Calculated properties

[PBEsol] Y-Zr-Cu-Al compound YZrCu2Al2 (space group P-6m2): density of states within about 0.2 eV of the Fermi energy = 0.824 states/eV per atom, GH = 55.61 GPa, VRH Young's modulus = 140.3 GPa, second-order elastic constant C11 = 190.1 GPa, second-order elastic constant C12 = 63.81 GPa, second-order elastic constant C13 = 68.23 GPa